DFT results

Q: What does r²SCAN give for Ag_In in ordered In0.25Al0.75P (space group P-43m) (an ordered alloy)?
A: The QTAIM charge of the Ag atom with the defect in the -2 charge state is 0.11 e.

Task: estimate the DD-PBE0 on HSE06 geometries result for Pt_Ti in rutile TiO2 (charge +1, spin 1/2, about C1 symmetry, nucleus: O with 1 Pt at 1.97 Å and 2 Ti at 1.98 Å, 2.76 Å from the atom with the most spin).
Answer: ¹⁷O isotropic hyperfine coupling constant -0.74 MHz, anisotropic ¹⁷O hyperfine coupling constant b (A∥ = a + 2b) -5.28 MHz, ¹⁷O C_Q -6.79 MHz and Voronoi spin population of the atom 0.031 electrons

Q: What does transition-state theory on HSE06-D3(BJ)//r2SCAN+rVV10 give for the reaction F* + H* → HF(g) (recombinative desorption) at facing atoms of two dimer rows (Ge-F and Ge-H) on otherwise clean Ge(001)-2×1 (2.56 nm² cell) (remark: r2SCAN+rVV10 missed its lab check on barriers)?
A: The lg(k/s⁻¹) at 300 °C is -2.0, the lg(k/s⁻¹) at 400 °C is 0.3 and the lg(k/s⁻¹) at 500 °C is 2.0.

Q: What does HSE06 on r2SCAN geometries give for an O atom (bonded to 1 Ga and 2 Zn at 1.83 to 1.99 Å) (the higher in coupling of 2 such) in amorphous gallium zinc oxide with an atomic Ga:Zn ratio of 1:1 (defect-free, quenched sample 7) (remark: such values missed their lab check; a learned potential made the glass)?
A: The C_Q(¹⁷O) is 3.98 MHz.

Task: estimate the HSE06 on r2SCAN geometries result for an In atom (bonded to 5 O; 3.85 Å from the defect) at an O vacancy holding one H (charge -1; as H on metal; the missing O was bonded to 1 Ga and 2 Zn; nearest metals Zn at 1.4 Å, Ga at 1.8 Å, Zn at 2.0 Å, Zn at 3.4 Å and In at 3.6 Å) in a-In–Ga–Zn–O with cation ratio In:Ga:Zn = 1:1:4 (remark: such values missed their lab check, which had only other elements; a learned potential made the glass; it may ionize in a larger cell; metals trap two of the electrons, and in HSE06 such forms are almost never as stable as charge +1).
Answer: ¹¹⁵In nuclear quadrupole coupling constant (C_Q) -198 MHz

Task: estimate the BEEF-vdW on rescaled rev-vdW-DF2 geometries result for Nb in place of one Si atom 0.4 Å below the Sc-terminated ScSi(010) surface (axes c < a < b) (remark: the same calculation in rev-vdW-DF2 missed its lab check on pure metals).
Answer: Nb_Si defect formation energy with chemical potentials from solid Nb and solid Si 3.23 eV and segregation energy E_seg with respect to the same type of site at a depth of 5.4 Å (negative if this site is favoured) -0.36 eV

Task: estimate the r²SCAN result for an unsupported Ø 0.62 nm nanowire with [10-10] axial orientation, made of Ta2N (space group P-3m1) (12 atoms per repeat, as Ta8N4) (remark: magnetic here, unlike the bulk, perhaps spuriously; another spin state competes).
Answer: largest atomic moment, m_max 0.15 μ_B, lowest site magnetic moment (largest moment taken as positive) 0.00 μ_B and net magnetic moment per 12-atom cell (sum of atomic moments) 1.22 μ_B

Task: estimate the r²SCAN result for P on Si's site near Si on Ti's site in TiSi (space group Pnma) (remark: not checked against measurements).
Answer: formation energy relative to that of off-center P on Ti's site -0.06 eV

Task: estimate the LAK on r2SCAN geometries result for an O atom (neighbours Zn at 1.99 Å (which has 4 O), Zn at 2.01 Å (4 O), Zn at 2.05 Å (4 O), In at 2.17 Å (5 O); 2.59 Å from the defect) at an O vacancy (charge +2; the missing O was bonded to 1 In and 3 Zn; nearest metals Zn at 1.9 Å, Zn at 2.3 Å, In at 2.3 Å, Zn at 2.6 Å and Zn at 2.9 Å) in amorphous In-Zn oxide (In:Zn = 1:2) (remark: such values missed their lab check; a learned potential made the glass).
Answer: C_Q(¹⁷O) -2.16 MHz and asymmetry η_Q of the quadrupole coupling tensor 0.81

Task: estimate the HSE06 on r2SCAN geometries result for an In atom (bonded to 6 O; 3.43 Å from the defect) at interstitial H (charge +1; as a hydroxyl; nearest metals Ga at 2.5 Å, In at 2.6 Å, In at 2.9 Å, Ga at 3.1 Å and Ga at 3.2 Å) in amorphous indium gallium oxide with an atomic In:Ga ratio of 1:1 (remark: such values missed their lab check, which had only other elements; a learned potential made the glass).
Answer: ¹¹⁵In nuclear quadrupole coupling constant (C_Q) 216 MHz

Q: What does r2SCAN molecular dynamics give for the recoil ejection of B from the surface of substrate-free single-layer h-BN (kick 50° from the outward normal at a random open azimuth to the B atom, which has 3 B-N bonds to the surface and is outermost, 4.06 nm² cell at 0 K) (remark: not checked against measurements)?
A: The estimated residual outward kinetic energy of B after escape, for a recoil energy of 20.46 eV is 0.04 eV, the estimated residual outward kinetic energy of B after escape, for a recoil energy of 22.36 eV is 1.33 eV and the estimated residual outward kinetic energy of B after escape, for a recoil energy of 37.27 eV is 9.61 eV.

Task: estimate the r2SCAN+rVV10 result for a surface O atom (bonded to Ru, and to Si of the adsorbate; 0.9 Å above the adsorbate-free surface's top heavy atom) beside intact adsorbed SiH2 on Ru(0001)-(2×2) with 0.25 ML of O in hcp sites (coverage 0.99 per nm²) (remark: a bond of the surface opens).
Answer: bond length d(O-Ru) 2.05 angstrom and bond length between surface O and adsorbate Si 1.63 angstrom

Task: estimate the optB88-vdW//rev-vdW-DF2 result for adsorbed Al(C2H5)3I splitting into adsorbed Al(C2H5)2I and C2H5 on the η2-CuAl(001) slab (Al/Cu-terminated, axes b < c < a) (remark: the same calculation in rev-vdW-DF2 missed its lab check).
Answer: E_a from the adsorbed reactant 0.37 eV

Task: estimate the PBEsol on HSE06 geometries result for a Ca_Ga-Ga_i pair in beta-Ga2O3 (space group C2/m) (charge +1, spin 1/2, on the Ga site with 6 O at a mean 2.00 Å, about C1 symmetry, nucleus: O with 3 Ga at 1.82 to 1.84 Å, 1.82 Å from the atom with the most spin) (remark: this charge is never the stable one).
Answer: ¹⁷O isotropic hyperfine coupling constant -77.7 MHz, anisotropic ¹⁷O hyperfine coupling constant b (A∥ = a + 2b) -6.61 MHz, ¹⁷O C_Q 6.16 MHz and Voronoi spin population of the atom 0.051 electrons

Q: What does PBEsol on r2SCAN geometries give for an extra indium atom in compacted amorphous SiO2 (charge 0, mean over cells' lowest sites) (remark: not checked against measurements; the glass is a bond-switching model)?
A: The solution energy referenced to bulk In is 2.60 eV and the solution energy relative to a free In atom is -0.13 eV.

Q: What does r2SCAN + Kubo-Greenwood on PBEsol geometries give for a-Ti72Si18O10 (melt-quenched, atoms at rest) (remark: this method missed its lab check on glasses; a learned potential made the glass)?
A: The resistivity at 0 K is 205 μΩ-cm.